Calculated properties

At the r2SCAN meta-GGA level, Mg8In2Bi (space group C2/m) shows a DOS(EF) (with SOC) of 0.41 per eV per atom.

According to r2SCAN meta-GGA, IrNb4Ti4 (space group I4/mmm) has a ρ × λ (worst axis) of 15.8 ×10⁻¹⁶ Ω m².

At the r2SCAN meta-GGA level, SiW (space group P213) shows a DOS(EF) (with SOC) of 0.53 per eV per atom and a cohesive energy including spin-orbit coupling of 6.27 eV per atom.

At the r2SCAN meta-GGA level, Ba3Pt4Ga2 (space group C2/m) shows a real part ε1 of the complex permittivity for 633 nm light of 2.7 and an imaginary permittivity ε″ at 633 nm of 14.

At the r2SCAN meta-GGA level, Rb2CrH5 (space group P4/mmm) shows a Bader volume averaged over Rb sites of 27.7 Å3, a Bader volume averaged over Cr sites of 11.4 Å3 and a Bader volume averaged over H sites of 12.3 Å3.

At the r²SCAN+rVV10 shifted to the HSE06 gap level, ILuO3Ti (space group C2/m) shows a RI at 589 nm (30° from the c axis) of 2.11, a real part of the refractive index for E ∥ b at 589 nm of 2.16 and a refractive index for 589 nm light polarised at an angle of 17° to the a-axis of 2.23.

At the r2SCAN meta-GGA level, AlNi2Y (space group P63/mmc) shows a ħω_p of 5.07 eV, a r.m.s. Fermi speed of 5.47 ×10⁵ m/s, an interconnect figure of merit ρλ of 11.1 ×10⁻¹⁶ Ω m², a smallest intraband plasma frequency of 4.26 eV, a maximum plasma frequency of 5.44 eV and a best-axis ρλ of 10.0 ×10⁻¹⁶ Ω m².

According to r2SCAN meta-GGA, O12P4Sn (space group C2/c) has a hole effective mass along b of 7.0 m_e and a hole effective mass at 14° from [101] of 18 m_e.